Calculated properties

GeNTiV2(130) surface [Cmcm]
functional: DFT (r2SCAN)
electron work function: 4.11 eV

Fe3MnZr2(10-17) surface [R-3m]
functional: DFT (r2SCAN)
electron work function: 3.62 eV

InLa2Te(10-11) surface [R-3m]
functional: r2SCAN+rVV10
electron work function: 2.72 eV

Ti10O13 [C2/m], (010) surface
functional: DFT (PBEsol)
electron work function: 2.50 eV

CaPd2Sc(001) surface [P4/mmm]
functional: DFT (r2SCAN)
electron work function: 2.28 eV

Ca2Ni3Si5(010) surface [Ibam], non-spin-polarized
functional: DFT (r2SCAN)
electron work function: 4.04 eV

Zr4GaN2 [P63/mmc], (0001) surface
functional: DFT (r2SCAN)
electron work function: 4.51 eV

Dy5Zn3(112) surface [I4/mcm]
functional: DFT (r2SCAN)
electron work function: 3.04 eV

BeHfSi(10-11) surface [P63/mmc]
functional: DFT (r2SCAN)
electron work function: 3.82 eV

C2V5(20-1) surface [C2/c]
functional: DFT (r2SCAN)
electron work function: 4.31 eV

GeRh3Sm2(01-12) surface [R-3m]
functional: DFT (r2SCAN)
electron work function: 3.56 eV

Pb3SnZr5(0001) surface [P63/mcm]
functional: DFT (r2SCAN)
electron work function: 3.69 eV

NPSc3(011) surface [Cmcm]
functional: r2SCAN+rVV10
electron work function: 3.40 eV

CoGa5Zr(112) surface [P4/mmm], non-spin-polarized
functional: DFT (PBEsol)
electron work function: 4.56 eV

Al3La5Ni2(110) surface [Cmcm], non-spin-polarized
functional: DFT (r2SCAN)
electron work function: 2.54 eV

Zr3ZnN [Cmcm], (130) surface
functional: DFT (PBEsol)
electron work function: 3.77 eV

In2SeSn(0001) surface [P-3m1]
functional: r2SCAN+rVV10
electron work function: 4.21 eV

Al5Si [Cmmm], (110) surface
functional: DFT (r2SCAN)
electron work function: 4.38 eV

Al15Ca2Mg2(10-11) surface [R-3m]
functional: DFT (r2SCAN)
electron work function: 3.86 eV

Ho6CoTe2 [Amm2], (011) surface
functional: DFT (r2SCAN)
electron work function: 3.02 eV

Hf2MnSi2(221) surface [P4/mbm]
functional: DFT (r2SCAN)
electron work function: 4.12 eV

TaZn3(211) surface [Pm-3m]
functional: DFT (r2SCAN)
electron work function: 4.25 eV

Al3Fe3Mn2(010) surface [Cm]
functional: DFT (r2SCAN)
electron work function: 4.46 eV

C3GaZr4(10-10) surface [P63/mmc]
functional: DFT (r2SCAN)
electron work function: 3.43 eV